DFT results

transition-state theory on optB88-vdW//r2SCAN+rVV10 predicts that tricarbonyl(cycloheptatriene)molybdenum adsorbed on a full inhibitor layer of pyridine (bound by pyridine → C5H4N* + ½ H2; 4.5 per nm²) on bare TiN(100) (1.78 nm² cell, gas at 10 Pa) (remark: not checked against measurements; its electronic state is in doubt; with estimated vibrations) has a log10 of the equilibrium fractional coverage by the intact molecule, ignoring reactions (250 °C) of -7.8.